First-principles data

formula; symmetry; system; theory; remark; energy of substitution [eV]
InLaNi2; Pmma; magnesium-on-indium substitution, 1 out of 8; MACE-MPA-0 (machine-learned potential); -; 0.50
Cl2CuH4O4Pb2; P4mm; bromine-on-chlorine substitution (1-fold site), 1 out of 4; r2SCAN; -; 0.37
Ag2MnS4Sn; I-4; antimony-on-tin substitution, 1 out of 4; optPBE-vdW; doubtful: it includes the strain energy of another functional's geometry; 1.16
2H-tungsten(IV) selenide; -; lutetium-on-tungsten substitution, 1 out of 8; r2SCAN+rVV10; -; -0.19
Sc3Si2Zn4; P31m; germanium-on-silicon substitution, 1 out of 6; rev-vdW-DF2; doubtful: it includes the strain energy of another functional's geometry; -0.06
S2SnTe2W; Cm; antimony-on-tellurium substitution (9-fold site), 1 out of 12; r2SCAN+rVV10+SOC; doubtful: it includes the strain energy of another functional's geometry; 0.31
B2 nickel monoaluminide; -; manganese-on-nickel substitution, 1 out of 16; r2SCAN; -; 1.40
AlNi2Ti2; P4/mbm; cobalt-on-nickel substitution, 1 out of 12; HSE06; doubtful: it includes the strain energy of another functional's geometry; 0.66
Mn3RuS6; R-3; zinc-on-manganese substitution (site 1 of 2), 1 out of 9; PET-OMat-S (machine-learned potential); not the ground state; 0.66
CoMn3; P63/mmc; nickel-on-manganese substitution, 1 out of 18; SevenNet-0 (machine-learned potential); -; 0.02
Al7NiRu6; R-3; indium-on-aluminum substitution (next to 2 Ni and 6 Ru), 1 out of 14; r2SCAN; -; 1.95
ζ-Cu10Sn3; P63/m; bismuth-on-tin substitution, 1 out of 6; PET-MAD-S 1.6 (machine-learned potential); -; 0.91
Al5Co2Cu2Ir; C2/m; gallium-on-aluminum substitution (next to 3 Al, 3 Co, 3 Cu and 2 Ir), 1 out of 15; PBEsol; -; 0.41
Ti3Mo3Ru7; R3m; Hf substituting for Mo (next to 4 Mo and 12 Ru), 1 in 12; PBEsol; -; -1.93
Ba2Au; P-3m1; Ni substituting for Au, 1 in 9; MACE-MPA-0 (machine-learned potential); -; 1.67
PPdRu; F-43m; cobalt-on-palladium substitution, 1 out of 8; PBEsol; -; 0.04
Ba2O9SrTi3; Cm; calcium-on-barium substitution, 1 out of 4; optB88-vdW; doubtful: it includes the strain energy of another functional's geometry; 0.29
Al3IrNiRh; P3m1; zinc-on-aluminum substitution (next to 3 Ir, 2 Ni and 3 Rh), 1 out of 18; r2SCAN+SOC; doubtful: it includes the strain energy of another functional's geometry; 1.03
monoclinic digallium trisulfide; Cc; tellurium-on-gallium substitution (site 1 of 2), 1 out of 24; r2SCAN; -; 3.71
zirconium monosulfide; P4/nmm; sodium-on-zirconium substitution, 1 out of 16; r2SCAN+SOC; doubtful: it includes the strain energy of another functional's geometry; 0.08
A15 GeMo3; Pm-3n; zinc-on-molybdenum substitution, 1 out of 24; LAK; doubtful: it includes the strain energy of another functional's geometry; 1.50
C2Ge3Si3Sn2; I-4m2; lead-on-silicon substitution (next to 4 C), 1 out of 15; r2SCAN; -; 0.14
GaIn3S4; Pm; tellurium-on-sulfur substitution (site 4 of 4), 1 out of 16; r2SCAN; -; 1.02
GaIr2Mn; Fm-3m; iron-on-manganese substitution, 1 out of 8; r2SCAN; -; 0.34
Cd2HgS3; P1; bismuth-on-cadmium substitution (site 2 of 3), 1 out of 12; r2SCAN; -; 2.34
AuGeLaZn2; I4mm; nickel-on-gold substitution, 1 out of 5; HSE06; -; 0.60
AsGaNi5; P4/mmm; silicon-on-arsenic substitution, 1 out of 4; r2SCAN+rVV10; -; -0.27
Al5Rh2; P63/mmc; zinc-on-rhodium substitution (12-fold site), 1 out of 8; PBEsol; -; 3.32
Cd7S3Se2Te2; Imm2; arsenic-on-tellurium substitution, 1 out of 4; PBEsol; doubtful; 1.31
Pb8S5Se3; P2/m; tellurium-on-selenium substitution (site 1 of 2), 1 out of 6; r2SCAN; -; 0.60
Pd2RhSn3Y3; P31m; germanium-on-tin substitution, 1 out of 9; r2SCAN; -; 0.16
RuO2; P42/mnm; Ge substituting for Ru, 1 in 8; PBEsol; -; -1.39